With HSEsol, we obtain for a hafnium-for-calcium substitution (HfCa) in Ca₂YPt₉ [No. 12] (substituted fraction x = 1/6) an electronic DOS in a window of about ±0.4 eV centered on the Fermi energy of 0.527 states/eV per atom.

Calculations on Ti₇Cr₆ [No. 166] with HSE06 hybrid DFT yield an electronic DOS in a window of about ±0.4 eV centered on the Fermi energy of 0.891 states/eV per atom.

Calculations on a bismuth-for-nickel substitution (Bi_Ni) in V₃Ni [No. 223] (substituted fraction x = 1/8) with HISS yield an electronic DOS in a window of about ±0.4 eV centered on the Fermi energy of 0.647 states/eV per atom.

Calculations on a molybdenum-for-vanadium substitution (Mo_V) in L10 VRh (substituted fraction x = 1/16) with SOGGA yield an electronic DOS in a window of about ±0.4 eV centered on the Fermi energy of 1.062 states/eV per atom.

Calculations on bcc iron [No. 229] with r2SCAN meta-GGA yield an electronic DOS in a window of about ±0.4 eV centered on the Fermi energy of 0.763 states/eV per atom, a DOS spin polarization near EF of -63.34 % and a maximum site-projected spin moment of 2.793 Bohr magnetons. When it is measured, the ordered moment is 2.18 μB (for Fe, net of 3d and 4s parts, neutron diffraction).

Calculations on a sulfur-for-oxygen substitution (SO) in CdO (cadmium oxide) [No. 225] (substituted fraction x = 1/16) with HISS yield an electronic DOS in a window of about ±0.4 eV centered on the Fermi energy of 0.000 states/eV per atom.

With GGA-PBEsol, we obtain for a silver-for-iridium substitution (Ag_Ir) in V₆IrAl [No. 200] (substituted fraction x = 1/4) an electronic DOS in a window of about ±0.4 eV centered on the Fermi energy of 1.069 states/eV per atom.

With r2SCAN meta-GGA, we obtain for neutral germanium on the tin site (GeSn) (site 1 of 4) in ordered Sn₀.₄Ge₀.₆ [No. 8] (30-atom host supercell) an electronic DOS in a window of about ±0.4 eV centered on the Fermi energy of 0.048 states/eV per atom.